First-principles data

Within DFT-PBEsol, WMo3S3Te5 (Pm) ((001) biaxial strain, ε = +0.8%) is found to have an electron effective mass of 0.63 m_e.